Computed values

crystal	space group	system	functional	surface energy σ [J/m^2]
Hf2TiC3	I4/mmm	(110) surface, 6.8 Å film	DFT-r2SCAN	1.79